First-principles data

compound, symmetry, system, theory, remark, result
CoZn₂Ge, P6₃/mmc, -, rMS-RPBEl, -, density of states within about 0.2 eV of the Fermi level 0.264 states/eV per atom
Ti₂CrMo, P4/mmm, -, DFT (r2SCAN), -, density of states within about 0.2 eV of the Fermi level 0.907 states/eV per atom; mean Fermi velocity 3.723 10⁵ m/s; spin polarisation near the Fermi level -16.12 %; largest spin moment on one atom 2.824 μB
YLuAu₆, Pmm2, uniaxial [001] strain of +1.5%, PET-OMat-S (machine-learned potential), -, "energy relative to the unstrained cell 1.376 meV/atom; uniaxial stress, positive in tension 1.416 GPa"
MnPtCo3Ni3, Amm2, -, DFT (PBEsol), -, net magnetic moment 1.25 μB per atom
tungsten trisulfide (WS₃), Pbcn, at 0.5 gigapascals, HSE06+D3(BJ), -, calculated band gap 1.30 eV
ordered Hf₀.₅Zr₀.₅O₂, Cmmm, +0.75% shear deformation between [100] and [001], DFT (PBEsol), -, hole mass (harmonic mean over directions) 1.944 m_e; energy relative to the unstrained cell 0.232 meV/atom; shear stress 0.774 GPa
Hf₃S₅Se, Cm, -, PET-MAD-S 1.6+D3(BJ) (machine-learned potential), -, shear modulus (Hill average) 22.41 GPa; Young's modulus (Hill average) 54.97 GPa; Poisson's ratio (Hill average) 0.227
Li₃AgSc₈Ni₄, I4/mmm, -, PET-OMat-S (machine-learned potential), without LO-TO splitting, highest zone-center phonon frequency 351 cm⁻¹
CaInBr₃, R3m, lattice parameters set to CaInCl₃ values, hybrid DFT (HSE06), -, elastic constant C33 38.26 GPa; elastic constant C44 19.92 GPa; Poisson's ratio (Hill average) 0.363; longitudinal speed of sound in a polycrystal 3.425 km/s; transverse speed of sound in a polycrystal 1.587 km/s; elastic Debye temperature 167.2 K
Ti2Cr, I4/mmm, -, DFT (r2SCAN), -, volume 15.1 Å³ per atom
La2GeCl2, R-3m, -, r2SCAN+D3(BJ), -, density 4.578 g/cm³; mean distance to the nearest neighbour 2.974 Å; lattice constant a 4.360 Å; lattice constant c 27.85 Å; mean distance from the La site to its 6 nearest neighbours 3.001 Å
CsAlS2, Immm, at 8 GPa, hybrid DFT (HSE06), -, calculated band gap 3.92 eV
lithium nitride (Li₃N), P6/mmm, "(0001) in-plane biaxial strain of +2.4%, no out-of-plane cell relaxation", DFT (PBEsol), -, mean distance to the nearest neighbour 2.029 Å; shortest distance from N to its first shell of neighbours 1.925 Å; longest distance from N to its first shell of neighbours 2.134 Å
Pb2NbIrO6, P4/mmm, P4/mmm order with 67% unlike pairs, DFT-LDA, -, density of states within about 0.4 eV of the Fermi level 0.186 states/eV per atom
Sc₃MoN₄, P2/c, -, PET-OMat-S (machine-learned potential), -, volume 10.9 Å³ per atom
NiAg₃Cu₄, P2/m, -, SevenNet-0 (machine-learned potential), without LO-TO splitting, highest zone-center phonon frequency 238 cm⁻¹
Cd5SSeTe3, R3m, R3m order with 7% unlike pairs, DFT (r2SCAN), -, density 5.501 g/cm³; mean distance to the nearest neighbour 2.710 Å; lattice constant a 4.485 Å; lattice constant c 109.8 Å
K2Ag2TiSe4, C222, -, TASK, -, hole mass (harmonic mean over directions) 0.735 m_e; median energy of the optical transitions 5.842 eV
In2Ga2As3Sb, Fmm2, -, PBEsol+D3, -, calculated band gap 0.00 eV
HfNb4C5, R-3m, -, SevenNet-l3i5 (machine-learned potential), -, formation energy -0.64 eV per atom
FeNiF₆, R3̄, -, DFT (PBEsol), -, density of states within about 0.2 eV of the Fermi level 0.234 states/eV per atom; spin polarisation near the Fermi level 69.77 %; largest spin moment on one atom 3.726 μB
Mn₃CoNi₄, P4/mmm, -, DFT (PBEsol), -, density of states within about 0.2 eV of the Fermi level 1.364 states/eV per atom; spin polarisation near the Fermi level 10.76 %; largest spin moment on one atom 1.742 μB; orbital moment of the most magnetic element 0.079 μB
Rb₂O₈IBr, I4̄m2, at 2.5 gigapascals, hybrid DFT (HSE06), -, volume 18.0 Å³ per atom
CuInSn₂O₆, R3, uniaxial [0001] strain of -1.5%, DFT (r2SCAN), -, calculated band gap 0.00 eV